First-principles data

Q: What does PBEsol give for the (110) surface plane of L21 AlTiZr₂ (9.5-Å-thick slab)?
A: The density of states within about 0.2 eV of the Fermi energy is 1.401 states/eV per atom, the spin polarisation of the electronic states near the Fermi level is 10.46 % and the largest local spin magnetic moment μ_spin is 0.456 μB.

Q: What does rev-vdW-DF2 give for TiZrS₂Se₂ (P2/m, No. 10)?
A: The density of states within about 0.2 eV of the Fermi energy is 0.134 states/eV per atom.

Q: What does PBEsol give for the (101̄0) surface plane of AuRh₄Ti₃ (R3̄m, No. 166) (6.3-Å-thick slab)?
A: The density of states within about 0.2 eV of the Fermi energy is 0.802 states/eV per atom.

Q: What does HISS give for the (100) surface plane of CrWB (Immm, No. 71) (6.1-Å-thick slab)?
A: The density of states within about 0.2 eV of the Fermi energy is 0.514 states/eV per atom.